Calculated properties

compound & space group & theory & result \\
\hline
Ca2YRh4Sb3 & P-4m2, no. 115 & r2SCAN & Fermi-level density of states g(E_F) in the presence of SOC 0.44 per eV per atom \\
MnNp2N3 & Immm, no. 71 & r2SCAN & Fermi-level density of states g(E_F) in the presence of SOC 0.39 per eV per atom \\
Zn3Po2Se & Cc, no. 9 & r2SCAN+rVV10 & Fermi-level density of states g(E_F) in the presence of SOC 0.004 per eV per atom \\
Pt3CuB & R-3m, no. 166 & r2SCAN & Fermi-level density of states g(E_F) in the presence of SOC 0.46 per eV per atom; SOC-corrected cohesive energy 5.31 eV atom⁻¹ \\